| crystal | system | theory | remark | average interatomic distance in the bonds that stretch [Å] |
|---|---|---|---|---|
| hydroxylated α-cristobalite SiO2(101) (single silanols, 4.9 OH/nm²) | band of the C-H stretch of CH bonded to two C (5 modes per cell) at the reacting site after the step O-H* + SiPh(OMe)3 → O-SiPh(OMe)2* + MeOH, computational cell 1.6 nm² in area | rev-vdW-DF2 | the product may have lower forms | 1.094 |
| otherwise bare Si(001)-2×1 | band of the Ge-H stretch of GeH bonded to three Si (one mode per cell) at the reacting site before the step Cl* + H* → HCl(g) (at the two atoms of one dimer (Si-Cl and Ge-H)), computational cell 2.4 nm² in area | PBEsol | - | 1.546 |